compound; symmetry; functional; result
Cm₂SnI₂; P3̄m1; r2SCAN+rVV10; "closest curium–tin separation 3.10 Å; closest curium–iodine separation 3.23 Å"
TlHSeO₄; P2₁/m; r2SCAN shifted to the HSE06 gap; "static refractive index n(0) 1.82; high-frequency dielectric constant 3.31; real refractive index (589 nm) 1.85; Δn (long-wavelength limit) 0.104; birefringence at 589 nm 0.109; reciprocal dispersive power 34"
CdO; P6₃/m; r²SCAN; d_NN(Cd–O) 2.12 Å
InCrBr₃; P2₁/c; r2SCAN+U+rVV10 shifted to the HSE06 gap; "n(589 nm) at 41° from c 2.23; RI at 589 nm (along b) 2.34; refractive index at 589 nm for light polarized at 46° to a 2.35"
Rb2SrTa2O7; I4/mmm; r²SCAN; "density of states effective mass for electrons 1.1 m0; effective density of states in the conduction band at 300 K 3e+19 per cm³; ΔE to next CB 0.10 eV; hole effective mass 3.7 m0; valence-band density-of-states effective mass 8.5 m0; N_V (300 K) 6.2e+20 per cm³"
Ca₅Al₂Si₃O₁₄; C2/c; r²SCAN; V/N 10.4 Å3/atom
Yb₂(C₃H₂O₆)₃·6H₂O; R32; r2SCAN+rVV10; "bandgap pressure coefficient α_P 75.2 meV/GPa; theoretical volume deformation potential of the band gap a_V -3.14 eV; theoretical derivative of the smallest direct gap with respect to ln V -3.13 eV; K 41.8 GPa"
C22H28MgN2O10; P-1; r2SCAN+rVV10; "size of the Mg NMR quadrupolar coupling C_Q 8.76 MHz; highest pure quadrupole resonance frequency of magnesium 2.50 MHz"
MgHfTi; Cmcm; r²SCAN; "principal EFG component V_zz at the Mg site 1.06 ×10²¹ V/m²; η_Q(Mg) 0.46; size of the Mg NMR quadrupolar coupling C_Q 5.08 MHz; highest pure quadrupole resonance frequency of magnesium 1.47 MHz; principal EFG component V_zz at the Hf site 9.56 ×10²¹ V/m²; η_Q(Hf) 0.54"
Hf₂ON₂; P1; r²SCAN; enthalpy of formation -2.46 eV/atom
Fe3Pt; I4/mmm; r²SCAN; "size of the spin moment per platinum atom with spin-orbit interaction included 0.44 Bohr magnetons; total spin magnetic moment with spin-orbit coupling 9.25 μB per formula unit"
VBr₂; P3̄m1; r2SCAN+U+rVV10; "m* of holes parallel to the (001) plane 7.2 m0; effective hole mass along the crystallographic c axis 24 m0"
C₆H₁₂CuN₂O₈; Fdd2; HSE06; theoretical E_g 4.46 eV
CaZn₂Al₃; P6/mmm; r²SCAN; "Drude plasma energy ħΩ_p 6.55 eV; rms electron group velocity at E_F 8.75 ×10⁵ m/s; ρ_0λ product 10.5 ×10⁻¹⁶ Ω m²; ω_p,min 6.51 eV; plasma frequency along the direction where it is highest 6.63 eV; ρλ product along the best axis 10.4 ×10⁻¹⁶ Ω m²"
Sr8P5F; I-4; HSE06; theoretical E_g 1.70 eV
MgPtGa₅; P4/mmm; r²SCAN; "ε_2 at 3 eV excluding the intraband (Drude) term 13; ε_2 at 5 eV excluding the intraband (Drude) term 5.8"
SrIrSiN; P4/nmm; r²SCAN; "number of 5d electrons per iridium atom in filled states 8.2; DOS-weighted average of E − E_F over occupied Ir 5d states -3.47 eV; number of 3p electrons per silicon atom in filled states 2.3; DOS-weighted average of E − E_F over occupied Si 3p states -4.86 eV; number of 2p electrons per nitrogen atom in filled states 4.6; DOS-weighted average of E − E_F over occupied N 2p states -2.84 eV"
MnZnSb; P2₁/m; r²SCAN; highest spin moment in any atom-centred sphere 3.66 Bohr magnetons
SrZnB₂O₅; C2; r²SCAN; "⟨V_Bader⟩(Sr) 16.6 Å3; ⟨V_Bader⟩(Zn) 11.0 Å3; ⟨V_Bader⟩(B) 1.6 Å3; ⟨V_Bader⟩(O) 15.1 Å3"
Zr₅Ni; Cm; r²SCAN; DOS(E_F) 1.20 per eV per atom
Y₂NiFeO₆; P2₁/c; r2SCAN+U; "shear modulus 74.9 GPa; Young's modulus of elasticity 198 GPa; Poisson's ratio 0.32; ρ 5.87 g/cc; K 184 GPa; elastic anisotropy (universal index) 0.15"
SrNiPdIn₅; Imm2; r²SCAN; "ε_2 at 3 eV excluding the intraband (Drude) term 13; ε_2 at 5 eV excluding the intraband (Drude) term 5.5"
C₉H₁₆Cl₂NO₈Pr; P1̄; r2SCAN+rVV10; m_e* (8° from [100]) 34 m0
Sr₃Mg₇Au₄; C2/m; r²SCAN; DOS(E_F) 0.53 per eV per atom